Computed values

Mo(NMe2)4 adsorbed on TiN(111), with a full layer of O in the places of the next N, coverage 1.08 per nm², intact
functional: r2SCAN+rVV10
remark: an idealized termination; a bond of the surface opens
net Bader charge on the adsorbate: 0.34 e
work function change on adsorption: -3.05 eV

α-AlF3(01-12) + 1 AlF3, reaction Al* + 3 F* + 3 SiBr4(g) → AlBr3(g) + 3 SiFBr3(g) at the added Al atom (originally bonded to 5 F), 1.92 nm² cell
functional: RPBE//r2SCAN+rVV10
remark: r2SCAN+rVV10 missed its lab check on which materials etch
overall reaction energy per atom removed: 1.04 eV

α-aluminum oxide, P replacing Al (P_Al), charge -2, P relaxed off the site, no free-carrier scattering, averaged over directions
functional: HSE06 (partly with r2SCAN force constants) + T-matrix and Boltzmann transport
remark: the same calculation in r2SCAN missed its lab check on dopants that give free carriers; the defect's scattering is probably a little low
lattice thermal conductivity at 300 K (1e17 defects/cm³): 37.3 W/(m K)
lattice thermal conductivity at 300 K (1e18 defects/cm³): 37.1 W/(m K)
lattice thermal conductivity at 300 K (1e19 defects/cm³): 35.0 W/(m K)
lattice thermal conductivity at 300 K (1e20 defects/cm³): 25.1 W/(m K)
lattice thermal conductivity at 300 K (1e21 defects/cm³): 11.4 W/(m K)

α-cristobalite SiO2(101) with 4.9 single silanols per nm², band of the torsion of OH bonded to Mo (one mode per cell) at the reacting site after the step O-MoCl4* + H2O → O-MoCl3(OH)* + HCl (earlier: MoCl5 binds at O-H and loses Cl as HCl), 1.6 nm² cell
functional: DFT-PBEsol
remark: not checked against measurements; the product may have lower forms; less sure, as it couples to atoms that were held
infrared intensity (per cell, field normal to the surface): 54 km/mol

gas-phase reaction ZrMe(NMe2)3 → Zr(NMe2)3 + Me
functional: CCSD(T)//PBE0-D3(BJ)
remark: not checked against measurements
bond dissociation enthalpy at 298 K: 305.8 kJ/mol

gaseous ZrCl2(NH2), name: amidodichlorozirconium
functional: ωB97M-V without VV10//ωB97X-D3(BJ)
dipole moment: 2.71 D

rhombohedral Mg2 Ni3 P1 (R-3m)
functional: PBEsol + Boltzmann transport
remark: the same calculation in r2SCAN missed its lab check
phonon-limited resistivity at 295 K (along a): 24.7 μΩ cm
phonon-limited resistivity at 295 K (along c): 8.80 μΩ cm
phonon-limited resistivity at 295 K (averaged over directions): 15.4 μΩ cm

vacancy of S in free-standing monolayer WSSe (Janus 2H)
functional: rev-vdW-DF2
remark: not checked against measurements
formation energy when neutral (from α-S): 3.18 eV